When SiBrI2(ads) → SiBrI(ads) + I(ads) on HfSi(210) (Si termination, b < c < a setting) is calculated with optB88-vdW//rev-vdW-DF2 (remark: not checked against measurements), the surface reaction energy ΔE, each adsorbate in its own cell is -0.36 eV. When the reaction SnCl4(g) → SnCl3* + Cl* (dissociative adsorption; SnCl3 goes to the Sn atom and Cl to the Ge atom) at neighbouring atoms of two dimers in one row (bare Ge and bare Sn) on otherwise H-covered Ge(001)-2×1 (2.56 nm² cell) is calculated with rev-vdW-DF2//r²SCAN+rVV10 (remark: not checked against measurements), the E_rxn (product vs. separated reactants) is -2.21 eV. We ran RPBE//rev-vdW-DF2 on the surface reaction CCHC(ads) → CHC(ads) + C(ads) on nitrogen-covered Rh(111) (6.0 N atoms/nm²) (simulation cell of 1.01 nm² in the surface plane) (remark: not checked against measurements; the layer has a lower arrangement that the search missed) and found that its surface reaction energy ΔE, each adsorbate in its own cell is 0.77 eV. When the reaction O-ZrCl3* + H2O → O-ZrCl2(OH)* + HCl (co-reactant's ligand exchange; following O-H* + ZrCl4 → O-ZrCl3* + HCl; the grafted Zr is bonded to one O and one OH of the surface) on amorphous HfO2 with a surface OH density of 6.7 nm⁻² (periodic cell with a 1.19 nm² cross section) is calculated with HSE06-D3(BJ)//r²SCAN+rVV10 (remark: not checked against measurements; one patch of a glass that a learned potential made), the reaction energy from separated reactants to separated products is 0.46 eV, the overall reaction energy at the most favourable site found (isolated reactants → isolated products) is 0.12 eV, the relative energy of the adsorbed product state before desorption (separated reactants = 0) is 0.02 eV and the ΔE_des (gaseous product) is 0.44 eV. We ran RPBE//r²SCAN+rVV10 on the ligand transfer F* + SiCl4 → Cl* + SiFCl3, which hands Cl to a top Al atom (originally bonded to 3 O and 3 F; already with 2 Cl in place of as many F) on fluorinated alpha-Al2O3(0001), 15.3 F/nm² (lateral cell area of 1.37 nm²) (remark: not checked against measurements; a surface atom is also pulled from its site; the product has a lower form) and found that its reaction energy from the separated reactants to the separated products is 0.61 eV and its E_des(product) is -0.71 eV. We ran r²SCAN+rVV10 on the reaction Al-N + HCl → Al-Cl + H-N of one molecule with one Al-N bond in amorphous Al3O3N (at one 1.84 Å bond picked as typical, with the attacked Al bonded to 1 O and 3 N, and the leaving N to 4 Al at angles of 102°, 107° and 118° to the bond) (remark: this method missed its lab check on reaction energies; a learned potential made the glass; other bonds change too; the search is unsure in glasses with a metal; the molecule falls apart with no barrier; the attacked bond doesn't fully break; includes a lasting rearrangement of the glass) and found that its energy of reaction from the separated gas molecule and glass, negative when energetically favored is 2.21 eV. We ran rev-vdW-DF2 on SiBrCl* dissociation into SiCl* + Br* on ScSi(010) (Sc/Si termination, c < a < b setting) (remark: not checked against measurements; a bond is so stretched that an adsorbate may be little more than its pieces) and found that its surface reaction energy ΔE, each adsorbate in its own cell is -1.17 eV. We ran r²SCAN+rVV10 on the reaction Ti-O + CH3OH → Ti-OCH3 + H-O of one molecule with one Ti-O bond in non-crystalline TiO2 (one typical bond, r = 1.95 Å, θ(Ti–O–Ti) = 107°/135° to it, nearest neighbors of attacked Ti: 6 O, of leaving O: 3 Ti) (remark: this method missed its lab check on reaction energies; a learned potential made the glass; other bonds change too; the search is unsure in glasses with a metal; the attacked bond doesn't fully break) and found that its energy of reaction from the separated gas molecule and glass, negative when energetically favored is 2.47 eV. When H loss from AlH(N(CH3)2)* to form Al(N(CH3)2)* + H* on RuAl(110) (Al/Ru-terminated) is calculated with RPBE//rev-vdW-DF2 (remark: this method puts whole depositions too far uphill), the surface reaction energy ΔE, each adsorbate in its own cell is 0.12 eV. We ran r²SCAN on r²SCAN+rVV10 geometries on the reaction Al-O + HCl → Al-Cl + H-O of one molecule with one Al-O bond in amorphous Al2SiO5 (lowest found in a search over such bonds) (remark: the same calculation in r2SCAN+rVV10 missed its lab check on reaction energies; a learned potential made the glass; the search is unsure in glasses with a metal; the attacked bond doesn't fully break) and found that its energy of reaction from the separated gas molecule and glass, negative when energetically favored is -0.85 eV. We ran r²SCAN+rVV10//rev-vdW-DF2 on the reaction Al(acac)Cl* → Al(acac)* + Cl* on Al-terminated Ni2Al3(10-11) (acac: acetylacetonate) (remark: this method puts whole depositions too far uphill) and found that its surface reaction energy ΔE, each adsorbate in its own cell is 0.39 eV. We ran r²SCAN+rVV10//rev-vdW-DF2 on SiH3Cl* → SiH3* + Cl* on Si-precovered Co/Si-terminated CoSi(100) (13.7 Si/nm²) (simulation cell of 1.17 nm² in the surface plane) (remark: not checked against measurements; the slab's lower magnetic state isn't used) and found that its surface reaction energy ΔE, each adsorbate in its own cell is -1.14 eV. When the reaction N-H* + N-Ti(NH2)3* → (N)2Ti(NH2)2* + NH3 (condensation; following N-H* + TiCl4 → N-TiCl3* + HCl and then N-TiCl3* + NH3 → N-TiCl2(NH2)* + HCl and then N-TiCl2(NH2)* + NH3 → N-TiCl(NH2)2* + HCl and then N-TiCl(NH2)2* + NH3 → N-Ti(NH2)3* + HCl; the grafted Ti is bonded to one NH and one NH2 of the surface) on AlN(10-10), with one NH2 on each top Al and one H on each top N (0.93 nm² cell) is calculated with r²SCAN+rVV10 (remark: not checked against measurements), the reaction energy ΔE with the products at infinite separation is 0.76 eV, the energy of reaction to the separated products at the best site found is -0.20 eV, the energy of reaction to the adsorbed products, without desorption is -0.13 eV and the ΔE_des (gaseous product) is 0.89 eV. When the etch step *ZnF + HCl(g) → *ZnF-Cl + H (on 1 F), where Cl is shared with Zn (HCl splitting its H-Cl bond) on fluorinated wurtzite ZnO(0001), with 5.6 bridging F per nm² (at a site with one Zn that starts bonded to O at 1.93, O at 1.93, O at 1.94 and F at 2.07 Å, 1.08 nm² cell) is calculated with rev-vdW-DF2//r²SCAN+rVV10 (remark: not checked against measurements; the polar slab has an unscreened field), the energy of reaction (infinitely separated reactants to product) is -1.03 eV. We ran optB88-vdW//rev-vdW-DF2 on the reaction SiN(C(CH3)(NCH(CH3)2))(CH(CH3)2)* → iPr-amd* + Si* on Co/Si-terminated CoSi2(110) (iPr-amd: N,N'-diisopropylacetamidinate) (remark: not checked against measurements) and found that its surface reaction energy ΔE, each adsorbate in its own cell is 0.23 eV. When the reaction Al(N(CH3)2)2(acac)* → Al(N(CH3)2)(acac)* + N(CH3)2* on Al/Cu-terminated θ-CuAl2(101) (acac: acetylacetonate) is calculated with rev-vdW-DF2 (remark: this method puts whole depositions too far uphill), the surface reaction energy ΔE, each adsorbate in its own cell is -0.37 eV. When the elementary step Pt(acac)2* + O* → Pt(acac)* + CH3C(O)2CHC(CH3)O* (acac = acetylacetonate) on Pt(111) (acac: acetylacetonate) is calculated with r²SCAN+rVV10//rev-vdW-DF2 (remark: this method puts whole depositions too far uphill), the surface reaction energy ΔE, each adsorbate in its own cell is 0.88 eV. When the surface reaction Si(CH3)3(N(C(CH3)(NCH3))(CH3))(a) → Si(CH3)2(N(C(CH3)(NCH3))(CH3))(a) + CH3(a) on Co(0001) is calculated with r²SCAN+rVV10//rev-vdW-DF2 (remark: not checked against measurements), the surface reaction energy ΔE, each adsorbate in its own cell is -0.79 eV. We ran r²SCAN+rVV10 on the etch step (*GeF)(*Si)2SiF + F2(g) → (*Si)2SiF2 + *GeF2 (F2 breaking the Si-Ge dimer bond) on F-terminated Si0.5Ge0.5(100)-(2×1) with one F per dimer atom (Si site with initial bond lengths Si–F 1.59 Å, Si–Si 2.35 and 2.35 Å, Si–Ge 2.47 Å, cleavage of the 2.47 Å bond, 1.22 nm² surface cell) (remark: not checked against measurements; one random arrangement of the alloy) and found that its energy of reaction (infinitely separated reactants to product) is -7.74 eV. We ran PBE0-D3(BJ) on r²SCAN+rVV10 geometries on the reaction B-N + HBr → B-Br + H-N of one molecule with one B-N bond in amorphous SiBCN containing 8 atomic percent hydrogen (modeled as Si28B24N54C8H10) (averaged over 3 representative bonds) (remark: the same calculation in r2SCAN+rVV10 missed its lab check on reaction energies; the glass is a bond-switching model; this glass's gap and easiest reactions may be those of defects; many such bonds gave no path; at some sites the attacked bond doesn't fully break) and found that its energy of reaction from the separated gas molecule and glass, negative when energetically favored is -0.06 eV. We ran r²SCAN+rVV10 on the etch step *InCl2 + HCl(g) → *InCl2-Cl + H (on 1 O) (HCl splitting its H-Cl bond; once the site has reacted with 2 HCl) on bixbyite-structured In2O3 (111) surface without adsorbates (periodic slab with a lateral area of 1.78 nm²) (remark: not checked against measurements; other bonds change too; the product isn't quite the equation's; the reference surface relaxed to a lower form) and found that its energy of reaction (infinitely separated reactants to product) is -1.22 eV. When the reaction Ru(Me-amd)2(CO)2* + O* → Ru(Me-amd)2(CO)* + CO2* on Ru(0001) (Me-amd: N,N'-dimethylacetamidinate) is calculated with RPBE//rev-vdW-DF2 (remark: this method puts whole depositions too far uphill), the surface reaction energy ΔE, each adsorbate in its own cell is 1.20 eV. We ran optB88-vdW//rev-vdW-DF2 on the reaction Al(N(CH3)2)2(Cp)* → Al(N(CH3)2)(Cp)* + N(CH3)2* on Al/Cu-terminated η2-CuAl(001) (axes b < c < a) (remark: this method puts whole depositions too far uphill; an adsorbate's ring lies on the surface, and has nearly left its metal) and found that its surface reaction energy ΔE, each adsorbate in its own cell is 0.29 eV. We ran r²SCAN+rVV10 on the reaction O-GaMe2* + AcOH → O-GaMe(OAc)* + CH4 (co-reactant's ligand exchange; following O-H* + GaMe3 → O-GaMe2* + CH4; the grafted Ga is bonded to one O and one OH of the surface) on α-cristobalite SiO2(101) with 4.9 single silanols per nm² (1.63 nm² cell) (remark: not checked against measurements) and found that its reaction energy from separated reactants to separated products is -1.37 eV, its overall reaction energy at the most favourable site found (isolated reactants → isolated products) is -1.59 eV and its relative energy of the adsorbed product state before desorption (separated reactants = 0) is -1.16 eV. When the decomposition of surface-bound NHN to surface-bound NH and nitrogen adatom on Ir(100) is calculated with optB88-vdW//rev-vdW-DF2 (remark: not checked against measurements), the surface reaction energy ΔE, each adsorbate in its own cell is -0.34 eV. We ran r²SCAN+rVV10//rev-vdW-DF2 on the reaction Hf(MeCp)2* + H* → Hf(MeCp)* + MeCpH* on Hf/N-terminated HfN(100) (MeCpH: 1-methylcyclopentadiene) (remark: this method puts whole depositions too far uphill) and found that its surface reaction energy ΔE, each adsorbate in its own cell is 0.77 eV. When the decomposition of surface-bound AlH(CH3)Cl to surface-bound AlHCl and CH3 on aluminum-terminated NiAl(100) is calculated with r²SCAN+rVV10//rev-vdW-DF2 (remark: this method puts whole depositions too far uphill), the surface reaction energy ΔE, each adsorbate in its own cell is -0.16 eV. We ran rev-vdW-DF2//r²SCAN+rVV10 on the etch step (*Si)GeH(OH)2 + H(g) → *Si• + GeH2(OH)2(g) (H• breaking the last Ge-Si back bond, from the Ge side) on H-Si(111) surface with each top Si atom singly terminated (periodic slab with a lateral area of 1.15 nm²) (remark: not checked against measurements) and found that its reaction energy from separated reactants to separated products is -0.80 eV, its relative energy of the adsorbed product state (separated reactants = 0) is -1.04 eV and its E_des of the gaseous product is 0.24 eV. When BHOC(CH3)(CHC(CH3)(O))* → BOC(CH3)(CHC(CH3)(O))* + H* on Mo(111) is calculated with optB88-vdW//rev-vdW-DF2 (remark: not checked against measurements), the surface reaction energy ΔE, each adsorbate in its own cell is -0.08 eV. When the surface reaction Ti(N(CH3)2)2Cl2* → Ti(N(CH3)2)Cl2* + N(CH3)2* on Ti5Si3(0001) with mixed Si/Ti termination is calculated with rev-vdW-DF2 (remark: this method puts whole depositions too far uphill; the program warned about an electronic state), the surface reaction energy ΔE, each adsorbate in its own cell is -1.01 eV. We ran RPBE//rev-vdW-DF2 on the reaction CO* → C* + O* on Ni-terminated δ-Ni2Si(100) (axes b < a < c) precovered with 5.7 CO per nm² (simulation cell of 1.05 nm² in the surface plane) (remark: not checked against measurements) and found that its surface reaction energy ΔE, each adsorbate in its own cell is 1.89 eV. When SiH3CH3* → SiH2CH3* + H* over Si-terminated NiSi2(111) in the presence of 1.7 PF3 per nm² (simulation cell of 1.15 nm² in the surface plane) is calculated with optB88-vdW//rev-vdW-DF2 (remark: not checked against measurements; an adsorbed state may be short-lived), the surface reaction energy ΔE, each adsorbate in its own cell is -0.79 eV.